Calculated properties

r²SCAN+rVV10 gives the reaction Si-Si + NH3 → Si-NH2 + H-Si of one molecule with one Si-Si bond in a-SiO_x with x = 1.5 (simulation cell: Si44O66) (at one 2.42 Å bond picked for a low transition state, with the attacked Si bonded to 2 O and 2 Si, and the leaving Si to 2 O and 2 Si at angles of 102°, 111° and 117° to the bond, at the transition state) (remark: the glass is a bond-switching model) an imaginary wavenumber ν̃‡ with the spectator glass atoms fixed of 444 cm-1, a separation between the attacked Si and the departing Si of 3.57 Å, a distance between the attacked Si and the N of the molecule of 1.81 Å, a distance between the N of the molecule and the transferred H of 1.15 Å and a Si(leaving)–H(transferred) distance of 1.96 Å.
HSE06-D3(BJ)//r²SCAN+rVV10 predicts that the reaction Mo(CO)6 → Mo(CO)5* + CO at a full inhibitor layer of trimethoxy(propyl)silane (bound by Si(nPr)(OMe)3 + H* → SiC5H13O2* + CH4O; 2.8 per nm²), less one molecule per cell, on a-SiO2 slab with 4.1 surface OH per nm² (lateral cell area: 1.45 nm²) (remark: not checked against measurements; one patch of a glass that a learned potential made; the slab has a lower form) has a TS energy relative to separated reactants of 0.53 eV, an activation barrier from the adsorbed state of 1.28 eV, a shift of the transition-state energy by the inhibitor, inhibited less uninhibited surface, each at its best site of 0.28 eV, a reaction energy from the separated reactants to the adsorbed products of 0.15 eV and a reaction energy from the separated reactants to the separated products of 0.16 eV.
r²SCAN predicts that iridium interstitial in amorphous SiO2 (defect charge -1, EF at mid-gap, mean over cells (lowest-energy site in each)) (remark: not checked against measurements; a learned potential made the glass) has an insertion energy relative to bulk Ir of 5.87 eV and a solution energy with a gas-phase Ir atom as reference of -1.23 eV.
ωB97M-V without VV10//ωB97X-D3(BJ) gives gaseous GaCl2(OMe) (name: dichloro(methoxo)gallium) a dipole moment of 1.54 D.
optB88-vdW//rev-vdW-DF2 predicts that chd adsorbed on Si-terminated Mo3Si(110) (chd: 1,3-cyclohexadiene) (remark: the same calculation in rev-vdW-DF2 missed its lab check) has an adsorption energy E_ads (negative = bound) of -1.40 eV and a formation energy relative to CH4(g) and H2(g) of 5.10 eV.
HSE06 on r²SCAN geometries predicts that an O atom (bonded to 2 In and 1 Zn; 3.76 Å from the defect) at an O vacancy holding one H (charge -1; as H on metal; the missing O was bonded to 2 In and 2 Zn; nearest metals Zn at 1.5 Å, Zn at 2.1 Å, In at 2.5 Å, In at 2.5 Å and In at 2.9 Å) in a-InGaZnO (In:Ga:Zn = 2:1:1) (remark: such values missed their lab check; a learned potential made the glass; it may ionize in a larger cell; metals trap two of the electrons, and in HSE06 such forms are almost never as stable as charge +1; includes a lasting rearrangement of the glass) has a nuclear quadrupole coupling constant C_Q of ¹⁷O of 2.98 MHz.
r²SCAN+rVV10 predicts that zinc blende Ga0.75Sc0.25N with In on 8.33% of the cation sites (stress-free, one quasi-random Ga32Sc12In4N48 cell) (remark: not checked against measurements) has an E − Ewz of 53.2 meV per formula unit.
harmonic transition-state theory on r²SCAN+rVV10//rev-vdW-DF2 predicts that SiH3CH3* decomposition to CH3* + SiH3* on an Ni-terminated δ-Ni2Si(100) slab with axes labelled so that b < a < c (remark: the same calculation in rev-vdW-DF2 missed its lab check on barriers; it probably has a faster way to split; an earlier saddle may be higher) has a lg(k_fwd/s⁻¹) at 200 °C of 3.1, a lg(k_fwd/s⁻¹) at 300 °C of 4.8, a lg(k_fwd/s⁻¹) at 400 °C of 6.0, a log10 of the reverse rate coefficient in s⁻¹ per surface site at 300 °C, for unit coverages of the reacting species of 4.2 and a log10 of the probability of reaction per surface impingement from the gas at 300 °C of 0.0.
ωB97M-V without VV10//ωB97X-D3(BJ) predicts that gaseous AsFCl2 (name: dichlorofluoroarsine) (remark: not checked against measurements) has an electronic contribution to the mean static polarizability of 8.85 Å3.
r²SCAN predicts that an O atom (bonded to 4 In; to 3 In without the defect; 3.35 Å from the defect) at an O vacancy (charge 0; the missing O was bonded to 1 In, 1 Ga and 2 Zn; nearest metals Ga at 1.5 Å, In at 1.9 Å, Zn at 2.2 Å, Zn at 2.5 Å and In at 3.5 Å) in melt-quenched amorphous InGaZnO4 (quench rate 270 K/ps) (remark: not checked against measurements; a learned potential made the glass; with the core hole its sign may differ) has an O 1s binding energy shift without final-state effects, relative to the O average in the defect-free film of -0.10 eV and an initial-state chemical shift of the O 1s XPS binding energy from the same atom's defect-free value of 0.01 eV.
harmonic transition-state theory on optB88-vdW//rev-vdW-DF2 gives the reaction NH* + O* → OH* + N* on Al/Ir-terminated IrAl(110) (remark: the same calculation in rev-vdW-DF2 missed its lab check on barriers) a base-10 logarithm of the per-site forward rate constant in s⁻¹ at 200 °C and unit coverages of -3.9, a base-10 logarithm of the per-site forward rate constant in s⁻¹ at 300 °C and unit coverages of -1.0, a base-10 logarithm of the per-site forward rate constant in s⁻¹ at 400 °C and unit coverages of 1.1 and a log10 of the reverse rate coefficient in s⁻¹ per surface site at 300 °C, for unit coverages of the reacting species of 5.8.
HSE06 predicts that interstitial nitrogen diffusion in HfZrO4 (No. 7) (an ordered alloy, path: the lowest for long-range travel along one line, charge -3) (remark: not checked against measurements) has an Em of 1.29 eV.
r²SCAN ΔSCF on r²SCAN+rVV10 geometries gives a C atom (bonded to 3 H and N; one of 6 alike) of intact adsorbed ZrCp(NMe2)3 on bare Ir(111) (coverage 0.98 per nm²) (remark: its lab check passed, but had no case like this; at best metastable, as a reacted form is lower) a C 1s binding energy (referenced to the Fermi level, calibrated to one measured line) of 285.27 eV.
HSEsol predicts that a Cu_{In} center in bixbyite In2O3 (No. 206) (most stable geometry for each charge state) (remark: its two charges lie on unlike sites or axes; not checked against measurements) has an E(0/1-) - E_VBM of 1.77 eV, a ∂(ε(0/-1) − E_VBM)/∂P of 34 meV/GPa and a shift per unit pressure of the (0/-1) trap depth measured from the conduction band edge, EC − ET of 1 meV/GPa.
r²SCAN on r²SCAN+rVV10 geometries gives one Ar atom in a-HfO2 (energetically preferred site in one glass model, centered 2.34 Å from the nearest atom of the unperturbed network, closest approach Ar–O at 2.57 Å) (remark: not checked against measurements; a learned potential made the glass; bonds of the glass change) a solution energy E_sol (gas-phase reference, negative = bound) of 1.93 eV.
HSE06 gives tetragonal (P42/nmc) ZrO2 with Sr on 6.25% of the cation sites and Mo on 6.25% of the cation sites (stress-free, one quasi-random Zr28Sr2Mo2O64 cell) (remark: not checked against measurements) a calculated E_gap (counting any defect levels) of 3.8 eV.
r²SCAN on r²SCAN+rVV10 geometries predicts that a surface O atom (bonded to 2 Al, and to Si of the adsorbate; accepting an H bond from O; 0.2 Å above the adsorbate-free surface's top heavy atom) beside the adsorbed product of the step O-H* + SiMe2(NMe2)2 → O-SiMe2(NMe2)* + HNMe2 on α-Al2O3 (0001) (hydroxylated, bridging OH: 15.3 nm⁻²) (at a coverage of 0.73/nm²) (remark: the product may have lower forms) has a Bader atomic charge q(O) in the electronic ground state of -1.64 e and a final-state Bader charge of O, including the core-hole charge of -0.94 e.
r²SCAN-D4/SMD//B3LYP-D4 with no outer waters predicts that the aqueous conversion of [Cu(C2H6O7P2)(H2O)3] (square pyramidal, doublet, ligand bound by 2 phosphoryl O, protonated at alcohol O and phosphoryl O ×2) to [Cu(C2H6O7P2)(H2O)4] (octahedral, doublet, ligand bound by 2 phosphoryl O, protonated at alcohol O and phosphoryl O ×2) (balanced by liquid water; ligand, in any protonation state: 1-hydroxyethane-1,1-diphosphonate) (remark: not checked against measurements) has a standard Gibbs free energy change at 25 °C of 5.4 kJ/mol.
r²SCAN + spin-orbit coupling gives Hf2Ge (No. 140) (r²SCAN geometry) a ballistic conductance per unit area across the (001) plane of 0.535 ×10¹⁵ S/m², a ballistic conductance per unit area across the (100) plane of 0.275 ×10¹⁵ S/m², a ballistic conductance per unit area across the (110) plane of 0.276 ×10¹⁵ S/m², a ballistic conductance per unit area across the (101) plane of 0.473 ×10¹⁵ S/m² and a ballistic conductance per unit area across the (111) plane of 0.434 ×10¹⁵ S/m².
ωB97X-D3(BJ) predicts that gaseous HfCl3Br⁺ (doublet, cation of: bromotrichlorohafnium) has a center-to-ligand d_min(Hf–Cl) of 2.269 Å, a longest center-to-ligand Hf–Cl distance of 2.355 Å, a R_Hf–Br of 2.573 Å, a smallest Br–Hf–Cl bond angle of 71 °, a largest bromine–hafnium–chlorine bond angle of 115 ° and a chlorine–hafnium–chlorine angle of 116 °.
r²SCAN on HSE06 geometries gives V_{Mg}-N_{O} in MgO (charge -2, spin 1/2, about C4v symmetry, nucleus: Mg with 5 O at 2.05 to 2.18 Å and 1 N at 2.09 Å, 2.09 Å from the atom with the most spin, mean of 4 alike) a ²⁵Mg quadrupolar coupling constant CQ of -6.38 MHz and a Voronoi atomic spin population ρ of -0.002 electrons.
r²SCAN+rVV10 predicts that Pca21-phase HfO2 with yttrium on 6.25% of its cation sites, 1.56% of its O sites vacant to compensate and a further 1.56% vacant without compensation (σ = 0, single SQS configuration, Hf30Y2O62) (remark: not checked against measurements) has a mean strain-clamped static permittivity, electronic plus ionic of 21.1, a mean high-frequency relative permittivity of 4.85, a static dielectric constant along the long a axis at fixed strain of 18.7, an ε22(0), electronic plus ionic, at fixed strain of 22.5 and a κ along the polar axis c (static, fixed strain) of 22.3.
B3LYP-D4/C-PCM gives the second transition state in the aqueous cleavage of the Si-O bond of Si(OSiH3)F2-OSiH3 (a cluster model of SiO2) by HF with H3PO4 (3 further explicit waters, etchant at 1 mol/L, its parts already together, associative path; at this point: H transfer) a Si–O(leaving group) distance of 1.824 Å and a modulus of the imaginary frequency ωi of 385 cm-1.
HSE06 gives a Co_{Al} center in normal spinel MgAl2O4 (remark: this charge state isn't settled) a d_min(Co–O), q = -2 of 2.17 Å and a cobalt displacement from the lattice site in the -2 charge state of 0.00 Å.
PBE0-D3(BJ) gives gaseous SBr2 a distance from the central S to the ligand Br atom of 2.171 Å, a q(S) of the central atom, IAO of 0.09 e and a Q_Bader of the central S of 0.15 e.
r²SCAN+rVV10//rev-vdW-DF2 gives iodine loss from adsorbed MoI4 (MoI4* → MoI3* + I*) on the Mo/Si-terminated (110) slab of tetragonal MoSi2 (remark: this method puts whole depositions too far uphill) a reaction energy with each species adsorbed separately of 0.51 eV.
harmonic transition-state theory on r²SCAN+rVV10//rev-vdW-DF2 gives the surface reaction CH2CHCHCHO_ads → CH2CHCHCO_ads + H_ads on single-crystal Ru(0001) (remark: the same calculation in rev-vdW-DF2 missed its lab check on barriers) a lg(k_fwd/s⁻¹) at 200 °C of 11.4, a lg(k_fwd/s⁻¹) at 300 °C of 11.7, a lg(k_fwd/s⁻¹) at 400 °C of 11.9 and a log10 of the reverse rate coefficient in s⁻¹ per surface site at 300 °C, for unit coverages of the reacting species of 7.8.
rev-vdW-DF2 predicts that adsorbed SiH3SiHSiH3 on Ni/Si-terminated NiSi(111) (remark: this method missed its lab check) has a formation energy relative to SiH4(g) and H2(g) of -1.17 eV.
r²SCAN ΔSCF on r²SCAN+rVV10 geometries predicts that a surface O atom (bonded to H and Ga; accepting an H bond from N; level with the surface's top heavy atom; one of 6 alike) of GaN(10-10) fully covered with Ga-OH and N-H groups (one OH per top Ga, one H per top N) (remark: its lab check passed, but had no case like this) has an O 1s BE (vs. E_vac, one-point calibration to experiment) of 536.26 eV.
transition-state theory on optB88-vdW//r²SCAN+rVV10 gives the reaction [C2H5S]* + HfCl4 → Cl* + [C2H5S]HfCl3* at a full inhibitor layer of diethyl sulfide (bound by Et2S → C2H5S* + C2H5*; 2.7 per nm²) on bare W(110) surface (A = 1.48 nm², P = 10 Pa) (remark: not checked against measurements; an unconfirmed saddle; with estimated vibrations) a log10 of the rate constant from the adsorbed state in s⁻¹ at 250 °C of 10.4.
ωB97X-D3(BJ) predicts that the transition state of the gas-phase reaction MoO2Br2 + Si(OOH)(OSiH3)3 → MoO2(OOSi(OSiH3)3)Br + HBr (singlet path; second reactant: a molecular model of a hydroperoxide; surface modeled: silica) (remark: another of the model's groups binds in the highest saddle, which may lie too low) has a length of the breaking Mo–Br bond of 2.89 Å, a Mayer bond order of the breaking Mo–Br bond of 0.49, a length of the breaking H–O bond of 1.30 Å, a Mayer bond order of the breaking H–O bond of 0.34, a forming Mo–O bond length of 2.08 Å and a forming-bond Mo-O Mayer BO of 0.50.
r²SCAN + harmonic transition-state theory gives a C dangling bond (three Si back bonds) near the interface of SiO2 with the polar faces of 4H-SiC (0.8 Å into the 4H-SiC from interface 2, the C face, (000-1), of 4H-SiC against SiO2, total charge 0, reaction: C• + H2 → C-H + H) (remark: one path at one site in one model; the H2 is bound to the site; the released atom ends up bonded, not free; only H's modes are counted, with one too many at the saddle; no tunnelling; the same calculation in HSE06 missed its lab check) a hydrogen/deuterium rate ratio of the back reaction at 125 °C of 3.9 and a hydrogen/deuterium rate ratio of the back reaction at 400 °C of 1.9.